Sr₂Zn₇Al (No. 21), Sr-site Ba, 1-in-6 replacement
functional: DFT (PBEsol)
lattice constant a: 6.043 Å
lattice constant b: 6.129 Å
lattice constant c: 10.73 Å
mean distance from the doped site to its 16 nearest neighbours: 3.412 Å
change in volume per atom: 1.340 %

Ti₄CoBi₂(101) surface (No. 140), 8.7 Å thick film
functional: DFT (LDA)
remark: doubtful: it includes the strain energy of another functional's geometry
surface energy: 1.78 J/m2

IrRh(110) surface (No. 59), 8.8 Å thick film
functional: hybrid DFT (HSE06)
density of states within about 0.2 eV of the Fermi level: 0.890 states/eV per atom

Bi8Se5Cl (R3m), middle pair
functional: PET-OMAD-S+D3(BJ) (machine-learned potential)
interaction energy of the pair (negative for attraction): 0.413 eV